DFT results

Compound	Symmetry	System	Functional	Result
Y3B2	R-3m	on the lattice of Y3C2	r2SCAN+D3(BJ)	electronic DOS in a window of about ±0.2 eV centered on the Fermi energy 1.066 states/eV per atom
Pt2AsTe	P-6m2, #187	-	HSE06	electronic DOS in a window of about ±0.2 eV centered on the Fermi energy 0.504 states/eV per atom; average v_F 6.457 10⁵ m/s
Pt7Te	Fm-3m	-	optB88-vdW	electronic DOS in a window of about ±0.2 eV centered on the Fermi energy 1.481 states/eV per atom
La2ScAg3	P4/mmm, #123	same cell size and shape as Ca2ScAg3	WC	electronic DOS in a window of about ±0.2 eV centered on the Fermi energy 1.029 states/eV per atom